Simulation summary

LDA gives a 5-layer stack of BN in Ab Ca Bc Ca Ac stacking (sites lettered from the bottom, anions in capitals) (remark: not checked against measurements) a spacing between the facing atomic planes of layers 1 and 2 (from the bottom) of 3.227 Å, a spacing between the facing atomic planes of layers 2 and 3 (from the bottom) of 3.230 Å, a spacing between the facing atomic planes of layers 3 and 4 (from the bottom) of 3.230 Å and a spacing between the facing atomic planes of layers 4 and 5 (from the bottom) of 3.253 Å.
rev-vdW-DF2 gives 5L MoSe$_2$ (AbA/BcB/AbA/BcB/AbA) (stacking written from the bottom layer up, anion sites capitalized) (remark: not checked against measurements) a spacing between the facing atomic planes of layers 1 and 2 (from the bottom) of 3.153 Å, a spacing between the facing atomic planes of layers 2 and 3 (from the bottom) of 3.154 Å, a spacing between the facing atomic planes of layers 3 and 4 (from the bottom) of 3.154 Å and a spacing between the facing atomic planes of layers 4 and 5 (from the bottom) of 3.153 Å.
LDA gives multilayer WS$_2$ (layers: 5, stacking: AbA BaB AcA CbC BcB) (stacking written from the bottom layer up, anion sites capitalized) (remark: not checked against measurements) a spacing between the facing atomic planes of layers 1 and 2 (from the bottom) of 2.948 Å, a spacing between the facing atomic planes of layers 2 and 3 (from the bottom) of 2.941 Å, a spacing between the facing atomic planes of layers 3 and 4 (from the bottom) of 2.940 Å and a spacing between the facing atomic planes of layers 4 and 5 (from the bottom) of 2.947 Å.
optB86b-vdW gives a 3-layer stack of H-MoTe2 in AbA BcB AbA stacking (stacking written from the bottom layer up, anion sites capitalized) (remark: not checked against measurements) a spacing between the facing atomic planes of layers 1 and 2 (from the bottom) of 3.446 Å and a spacing between the facing atomic planes of layers 2 and 3 (from the bottom) of 3.446 Å.
LDA gives an AbA BcB CaC AbA BcB CaC homostructure of 6 MoS$_2$ layers (stacking written from the bottom layer up, anion sites capitalized) (remark: not checked against measurements) a spacing between the facing atomic planes of layers 1 and 2 (from the bottom) of 2.889 Å, a spacing between the facing atomic planes of layers 2 and 3 (from the bottom) of 2.893 Å, a spacing between the facing atomic planes of layers 3 and 4 (from the bottom) of 2.894 Å, a spacing between the facing atomic planes of layers 4 and 5 (from the bottom) of 2.894 Å and a spacing between the facing atomic planes of layers 5 and 6 (from the bottom) of 2.889 Å.
optB86b-vdW predicts that a stack of MoSe2, WSe2 and WSe2 (bottom to top) in AbA BaB CbC stacking (sites labeled bottom to top, uppercase for anions and lowercase for cations, strained to the same lattice parameter) (remark: not checked against measurements) has a spacing between the facing atomic planes of layers 1 and 2 (from the bottom) of 3.179 Å and a spacing between the facing atomic planes of layers 2 and 3 (from the bottom) of 3.198 Å.
r2SCAN+rVV10 gives a 5-layer stack of WSe2 in AbA BcB AbA BcB CbC stacking (stacking written from the bottom layer up, anion sites capitalized) a spacing between the facing atomic planes of layers 1 and 2 (from the bottom) of 3.277 Å, a spacing between the facing atomic planes of layers 2 and 3 (from the bottom) of 3.271 Å, a spacing between the facing atomic planes of layers 3 and 4 (from the bottom) of 3.271 Å and a spacing between the facing atomic planes of layers 4 and 5 (from the bottom) of 3.263 Å.
rev-vdW-DF2 predicts that a stack of MoS2, MoS2 and WS2 (bottom to top) in AbA BcB AbA stacking (sites labeled bottom to top, uppercase for anions and lowercase for cations, strained to the same lattice parameter) (remark: not checked against measurements) has a spacing between the facing atomic planes of layers 1 and 2 (from the bottom) of 3.017 Å and a spacing between the facing atomic planes of layers 2 and 3 (from the bottom) of 3.032 Å.
rev-vdW-DF2 gives a stack of α-In2Se3 (fourfold side down), α-In2Se3 (fourfold side up) and α-In2Se3 (fourfold side down) (bottom to top) in AbBcA CaBbC AbBcA stacking (stacking written from the bottom layer up, anion sites capitalized) (remark: not checked against measurements) a spacing between the facing atomic planes of layers 1 and 2 (from the bottom) of 3.010 Å and a spacing between the facing atomic planes of layers 2 and 3 (from the bottom) of 2.955 Å.
LDA predicts that a 3-layer stack of WSi2N4 in AbBcBbA BcCaCcB AbBcBbA stacking (sites lettered from the bottom, anions in capitals) (remark: not checked against measurements) has a spacing between the facing atomic planes of layers 1 and 2 (from the bottom) of 3.001 Å and a spacing between the facing atomic planes of layers 2 and 3 (from the bottom) of 3.001 Å.
rev-vdW-DF2 gives a 3-layer stack of InSe in AbbA BaaB AbbA stacking (stacking written from the bottom layer up, anion sites capitalized) (remark: not checked against measurements) a spacing between the facing atomic planes of layers 1 and 2 (from the bottom) of 3.073 Å and a spacing between the facing atomic planes of layers 2 and 3 (from the bottom) of 3.073 Å.
optB86b-vdW gives a stack of α-In2Se3-type In2S3 (fourfold side down), α-In2Se3-type In2S3 (fourfold side up) and α-In2Se3-type In2S3 (fourfold side down) (bottom to top) in AbBcA BcAaB AbBcA stacking (sites lettered from the bottom, anions in capitals) (remark: not checked against measurements) a spacing between the facing atomic planes of layers 1 and 2 (from the bottom) of 2.846 Å and a spacing between the facing atomic planes of layers 2 and 3 (from the bottom) of 3.004 Å.